Simulation summary

Bi2TeI [R-3m] / rev-vdW-DF2 / crystal density: 7.36 g/cm3 / decomposition energy (negative if stable): 21 meV atom⁻¹ / electronic DOS g(EF): 0.02 per eV per atom
intermetallic CaZn [Fd-3m] / r²SCAN / formation energy from the elements: -0.19 eV/atom
RbLiAl2Se4 (rubidium lithium aluminum selenide) [Ima2] / HSEsol / net spin moment: 0.00 Bohr magnetons per atom
KHg2InO4 (potassium mercury indium oxide) [P2/m] / HSE / calculated band gap: 2.48 eV
intermetallic RbNa2Au3Bi2 [R-3m] / HSEsol / net spin moment: 0.00 Bohr magnetons per atom
tavorite LiFe(SO4)F / r2SCANh / r²SCANh bandgap Eg: 2.89 eV / difference between the direct and fundamental band gaps (r2SCANh): 0.00 eV
orthorhombic CaFeO3 / GGA-PBE / volume: 10.7 Å³ per atom
Rb2Pd3Se4 [Fddd] / r2SCAN+rVV10 / compression modulus: 27 GPa
tetragonal Na3PS4 / DD-r2SCANH / lowest direct band-to-band transition energy minus band gap in DD-r2SCANH: 0.00 eV
AcNbO4 (actinium niobium oxide) [Cmc21] / HSE / net spin moment: 0.00 Bohr magnetons per atom
Na2Sr2AsCl3 [R-3m] / HSE / calculated smallest direct gap: 1.55 eV
KV2O4 (potassium vanadium oxide) [Pmmn] / r²SCAN / crystal density: 3.62 g/cm3 / decomposition energy (negative if stable): 25 meV atom⁻¹ / E_coh: 5.62 eV/atom / electronic DOS g(EF): 0.17 per eV per atom
NiU3O10 (nickel uranium oxide) [P-1] / r2SCAN+U / volume: 14.4 Å³ per atom
intermetallic SrNi2Sn2 [I4/mmm] / r²SCAN / volume: 21.5 Å³ per atom
Ga2Te3 (gallium telluride) [Imm2] / r2SCAN+rVV10 / crystal density: 5.54 g/cm3 / decomposition energy (negative if stable): 11 meV atom⁻¹ / E_coh: 3.09 eV/atom [experiment: Ga2Te3 (F-43m): cohesive energy 3.04 eV per atom (heats of formation); Ga2Te3 (cubic, F-43m): density 5.57 g/cm³ (298 K)]
EuMoN2 (europium molybdenum nitride) [R-3m] / GGA-PBE / max. atomic moment: 6.33 μ_B / magnetization: 1.53 T / magnitude of the spin polarisation P at the Fermi energy: 53 % / energy by which FM order is favored over the best competing order: 21 meV per magnetic atom
intermetallic BaPt3Al2 [P6/mmm] / GGA-PBE / calculated band gap: 0.00 eV
C54 TiGe2 [Fddd] / GGA-PBE / net spin moment: 0.00 Bohr magnetons per atom
Mn4AsCl5 [Pmm2] / r2SCAN+U+rVV10 / formation energy from the elements: -1.13 eV/atom
Sr2Ag2ZrS5 (strontium silver zirconium sulfide) [C2/m] / r²SCAN / net spin moment: 0.00 Bohr magnetons per atom
NaGaH4 (sodium gallium hydride) [P3121] / HSE / calculated band gap: 5.73 eV
Mg2CrPSe [P4/nmm] / r2SCAN+rVV10 / volume: 17.7 Å³ per atom
GdYb2Mg2 [I4/mmm] / GGA-PBE / crystal density: 6.08 g/cm3 / decomposition energy (negative if stable): 15 meV atom⁻¹ / E_coh: 2.08 eV/atom / electronic DOS g(EF): 1.28 per eV per atom
Bi3O4Br2 [Cmmm] / r2SCAN+rVV10 / crystal density: 8.54 g/cm3 / decomposition energy (negative if stable): 68 meV atom⁻¹ / E_coh: 3.63 eV/atom